Simulation summary

r2SCAN+U run on LiFeF4 (C2/c) finished: shear modulus = 25.5 GPa, Young's modulus = 62.8 GPa, Poisson ratio = 0.23, density = 2.85 g/cm³, hydrostatic bulk modulus = 36.9 GPa, universal anisotropy index = 2.4
DFT-r2SCAN run on IrZn13 (C2/m) finished: shear modulus = 47.3 GPa, Young's modulus = 124 GPa, Poisson ratio = 0.31, density = 8.63 g/cm³, hydrostatic bulk modulus = 108 GPa, universal anisotropy index = 0.57
DFT-r2SCAN run on SrY2Zn3 (P4/mmm) finished: shear modulus = 30.3 GPa, Young's modulus = 75.6 GPa, Poisson ratio = 0.25, density = 5.20 g/cm³, hydrostatic bulk modulus = 49.6 GPa, universal anisotropy index = 0.31
r2SCAN+rVV10 run on BaAlSbSe4 (P2_1/m) finished: shear modulus = 11.7 GPa, Young's modulus = 29.8 GPa, Poisson ratio = 0.28, density = 4.84 g/cm³, hydrostatic bulk modulus = 19.8 GPa, universal anisotropy index = 4.3
r2SCAN+rVV10 run on TbPo (Fm-3m) finished: shear modulus = 16.8 GPa, Young's modulus = 46.2 GPa, Poisson ratio = 0.38, density = 9.79 g/cm³, hydrostatic bulk modulus = 62.2 GPa, universal anisotropy index = 43
DFT-r2SCAN run on AuSbAs2 (C2/m) finished: shear modulus = 35.3 GPa, Young's modulus = 91.1 GPa, Poisson ratio = 0.29, density = 8.63 g/cm³, hydrostatic bulk modulus = 69.8 GPa, universal anisotropy index = 1.9
DFT-r2SCAN run on Rh4Zn2SnGe (P4/mmm) finished: shear modulus = 70.6 GPa, Young's modulus = 190 GPa, Poisson ratio = 0.34, density = 10.7 g/cm³, hydrostatic bulk modulus = 199 GPa, universal anisotropy index = 1.1
DFT-r2SCAN run on LaPt2Au3 (Imm2) finished: shear modulus = 48.7 GPa, Young's modulus = 132 GPa, Poisson ratio = 0.35, density = 16 g/cm³, hydrostatic bulk modulus = 148 GPa, universal anisotropy index = 0.43
DFT-r2SCAN run on YMn2Ga2C (P4/mmm) finished: shear modulus = 76.8 GPa, Young's modulus = 188 GPa, Poisson ratio = 0.23, density = 6.44 g/cm³, hydrostatic bulk modulus = 115 GPa, universal anisotropy index = 0.03
r2SCAN+rVV10 run on Pd3P2Se6S2 (P-3m1) finished: shear modulus = 10.0 GPa, Young's modulus = 25.5 GPa, Poisson ratio = 0.27, density = 4.69 g/cm³, hydrostatic bulk modulus = 18.4 GPa, universal anisotropy index = 0.49
DFT-r2SCAN run on V2Cr2Al (R-3m) finished: shear modulus = 74.5 GPa, Young's modulus = 179 GPa, Poisson ratio = 0.20, density = 5.73 g/cm³, hydrostatic bulk modulus = 99.0 GPa, universal anisotropy index = 0.05
r2SCAN+rVV10 run on Np2Cl8F (P-1) finished: shear modulus = 7.0 GPa, Young's modulus = 18.2 GPa, Poisson ratio = 0.30, density = 4.12 g/cm³, hydrostatic bulk modulus = 13.0 GPa, universal anisotropy index = 6.2
DFT-r2SCAN run on Ni2Sn3 (P6_3/mmc) finished: shear modulus = 53.3 GPa, Young's modulus = 137 GPa, Poisson ratio = 0.29, density = 8.42 g/cm³, hydrostatic bulk modulus = 107 GPa, universal anisotropy index = 0.22
DFT-r2SCAN run on Ca3Pd4Ga7 (C2/m) finished: shear modulus = 31.2 GPa, Young's modulus = 83.3 GPa, Poisson ratio = 0.34, density = 6.63 g/cm³, hydrostatic bulk modulus = 85.2 GPa, universal anisotropy index = 0.28
r2SCAN+rVV10 run on AuAsTe (Pca21) finished: shear modulus = 19.7 GPa, Young's modulus = 50.7 GPa, Poisson ratio = 0.29, density = 8.52 g/cm³, hydrostatic bulk modulus = 29.3 GPa, universal anisotropy index = 5.9
DFT-r2SCAN run on Sc4Co3Zn (P4/mmm) finished: shear modulus = 56.9 GPa, Young's modulus = 140 GPa, Poisson ratio = 0.23, density = 5.33 g/cm³, hydrostatic bulk modulus = 86.4 GPa, universal anisotropy index = 0.05
DFT-r2SCAN run on Fe5Sn (P-3m1) finished: shear modulus = 55.2 GPa, Young's modulus = 147 GPa, Poisson ratio = 0.33, density = 8.38 g/cm³, hydrostatic bulk modulus = 147 GPa, universal anisotropy index = 4.7
DFT-r2SCAN run on potassium tetratitanate (C2/m) finished: shear modulus = 37.9 GPa, Young's modulus = 97.9 GPa, Poisson ratio = 0.29, density = 3.44 g/cm³, hydrostatic bulk modulus = 68.8 GPa, universal anisotropy index = 2.4
r2SCAN+rVV10 run on BaAgSbSe3 (P2_1/m) finished: shear modulus = 17.6 GPa, Young's modulus = 45.7 GPa, Poisson ratio = 0.30, density = 6.05 g/cm³, hydrostatic bulk modulus = 34.2 GPa, universal anisotropy index = 2.9
r2SCAN+rVV10 run on YCl4 (C2/m) finished: shear modulus = 3.4 GPa, Young's modulus = 9.0 GPa, Poisson ratio = 0.34, density = 2.26 g/cm³, hydrostatic bulk modulus = 5.7 GPa, universal anisotropy index = 4.9
DFT-r2SCAN run on La4InGe2 (I-42d) finished: shear modulus = 16.9 GPa, Young's modulus = 45.4 GPa, Poisson ratio = 0.34, density = 6.28 g/cm³, hydrostatic bulk modulus = 47.2 GPa, universal anisotropy index = 2.7
DFT-r2SCAN run on Ti4WCo3 (P4/mmm) finished: shear modulus = 77.2 GPa, Young's modulus = 201 GPa, Poisson ratio = 0.30, density = 8.16 g/cm³, hydrostatic bulk modulus = 168 GPa, universal anisotropy index = 0.06
DFT-r2SCAN run on Cu2MgSe2 (R-3m) finished: shear modulus = 31.3 GPa, Young's modulus = 82.5 GPa, Poisson ratio = 0.32, density = 5.71 g/cm³, hydrostatic bulk modulus = 74.8 GPa, universal anisotropy index = 1.1
DFT-r2SCAN run on ErGa (Cmcm) finished: shear modulus = 50.9 GPa, Young's modulus = 125 GPa, Poisson ratio = 0.23, density = 8.59 g/cm³, hydrostatic bulk modulus = 76.5 GPa, universal anisotropy index = 0.37